r²SCAN-D4/SMD//B3LYP-D4 run on F⁻ attack on a Ge(SiH3)2F-SiH3 cluster representing SiGe with Ge–Si bond rupture in aqueous medium, 3 more waters included explicitly, 1 mol dm⁻³ etchant, proceeds directly with no adduct (remark: this method missed its lab check; ωB97M-V's barriers for Ge and SiGe are far above those from measured etch rates) finished: Gibbs energy barrier at 25 °C (largest rise from the reactants or any minimum reached first) = 135.9 kJ/mol, log10 of the Eyring rate per bond in s⁻¹ (25 °C, 1 mol/L of etchant) = -11.0
r²SCAN+rVV10 run on fluorinated α-Al2O3(0001) with 10.2 F/nm², reaction Al* + TMEDA(g) → Al(TMEDA)* (TMEDA = tetramethylethylenediamine) at a top Al atom (originally bonded to 3 F and 3 O), for a reconstructed variant of the surface, lateral cell area 1.37 nm² (remark: not checked against measurements; the starting site has a lower form; the surface has many rebuilt forms, and lower ones may exist) finished: reaction energy of the ligand's uptake = -2.56 eV